rearranged amorphous InGaZnO4 with OH, then modified by adding 0.9 HCl per nm², recoil ejection of Cl from the surface, outermost Cl coordinated to 1 In of the surface, kicked straight out along the normal, lateral cell area 1.16 nm², 0 K by r2SCAN meta-GGA (remark: a learned potential made the glass) → length of its Cl-In bond to the surface (before the kick) 2.41 Å, Bader charge of the kicked Cl (before the kick) -0.66 e, mean Bader charge of the In bonded to it (before the kick) 1.89 e